Calculated properties

Crystal, Space group, System, Method, Remark, Result, measured
AgCu2, I4/mmm, "(110) surface, 3.8 Å film", DFT (r2SCAN), -, calculated VBM–CBM gap 0.00 eV, -
LaAuO, P4/nmm, "(101) slab, 7.0-Å-thick slab", hybrid DFT (HSE06), -, mean nearest-neighbour distance 2.514 angstrom; vertical distance between the film's topmost and bottommost nuclei 5.470 angstrom; minimum nearest-neighbour distance 2.325 angstrom, -
Rh₆NiAl₅, Cmmm, "(010) slab, 6.3-Å-thick slab", HISS, -, calculated VBM–CBM gap 0.00 eV, -
Ti₂CoGa, P4/mmm, "nickel replacing cobalt, 1 out of 8", DFT (PBEsol), -, lattice constant a 2.761 angstrom; cell parameter along the c axis 7.286 angstrom; average distance from the dopant site to its 12 nearest neighbors 2.625 angstrom; relative change in volume per atom 0.080 %, -
Ga3AlSb4, P-4m2, "Zn substituting for Ga (site 1 of 2), 1 in 12", MS1, doubtful: it includes the strain energy of another functional's geometry, energy of substitution 0.47 eV, -
Rb₂NbF₆, P3̄m1, "oxygen replacing fluorine, 8.33% O-doped", DFT (PBEsol), -, electronic density of states near the Fermi level (within about 0.4 eV) 0.606 states/eV per atom, -
Sc₂Rh₄Cu₂B, I4/mmm, "aluminum replacing boron, 1 out of 4", SevenNet-l3i5 (machine-learned potential), -, energy of substitution 0.63 eV, -
La₅Sn₃Br, P6₃/mcm, "neutral vacancy on the lanthanum sublattice (7-fold site), relative to the pure elements, supercell of 36 atoms", mBEEF, doubtful: it includes the strain energy of another functional's geometry, formation energy E_f 2.06 eV, -
AuSn₂, C2/c, "(001) slab, 4.3-Å-thick slab", HISS, -, calculated VBM–CBM gap 0.00 eV, "bulk AuSn2 (Pbca): band gap = 0 eV (a metal, no gap)"
In₅GaAs₃Sb₃, Cm, "neutral vacancy on the indium sublattice (site 1 of 5), 36 atoms per supercell", DFT (PBEsol), -, calculated ε(lowest unoccupied) − ε(highest occupied) 0.000 eV, -
WNbVCrC₃, Pm, -, DFT (r2SCAN), -, mass density 9.340 g/cm³; mean nearest-neighbour distance 2.058 angstrom; lattice constant a 5.150 angstrom; cell parameter along the b axis 2.973 angstrom; cell parameter along the c axis 9.815 angstrom; lattice angle β of the conventional cell 100.3 °, -
Sc₄HfN₄, R3̄m, "(101̄1) slab, 8.2-Å-thick slab", HSE03, -, work function 3.48 eV, -
V₆IrGa, Pm3̄, "germanium replacing gallium, 1 out of 4", rVV10, doubtful: it includes the strain energy of another functional's geometry, energy of substitution -0.28 eV, -
PdPt₃Se₈, R3̄, -, DFT (r2SCAN), -, E_form -0.22 eV per atom, -
MgVN2, R-3m, "(11-20) surface, 4.3 Å film", SCAN+rVV10, -, calculated VBM–CBM gap 0.21 eV, -
ScHfAl₄, F4̄3m, "neutral scandium on the aluminum site, relative to the pure elements, supercell of 48 atoms", hybrid DFT (HSE06), doubtful: it includes the strain energy of another functional's geometry, formation energy E_f 1.58 eV, -